* α-cristobalite SiO₂(101) surface with 4.9 single silanols/nm², etch step (*O)SiF3 + H2O(g) + H2O(g) → *OH + H2O(g) + SiF3(OH)(g) (H2O breaking the last Si-O back bond, with a second H2O as the proton's relay; once the site has reacted with 2 HF), 1.63 nm² cell: r2SCAN+rVV10 zero-point correction to the co-adsorption energy of both molecules before reaction 0.25 eV, zero-point correction to the reaction energy (from the separated reactants to the separated products) 0.05 eV
* OH-functionalized amorphous Ta₂O₅ at 4.7 OH/nm², etch step *Ta + *OH + HF(g) + NH3(g) → *Ta-F + H2O(g) + NH3(g) (HF turning OH into H2O, with NH3 as the proton's relay), at a site with one Ta that starts bonded to O at 1.88, O at 1.89, O at 1.90, O at 1.91 and O at 2.05 Å, 1.27 nm² cell: r2SCAN+rVV10 (remark: one patch of a glass that a learned potential made; the surface is metastable, as it has a lower form) zero-point correction to the co-adsorption energy of both molecules before reaction 0.19 eV, zero-point correction to the reaction energy (from the separated reactants to the separated products) 0.04 eV